According to PET-OMAD-S (machine-learned potential), NbV5C3 [P31m, no. 157] has a single-crystal elastic constant C44 of 57.80 GPa, a νH of 0.321, a vL (polycrystal) of 7.149 km/s, a polycrystalline shear wave velocity of 3.669 km/s and a θD^el of 547.9 K.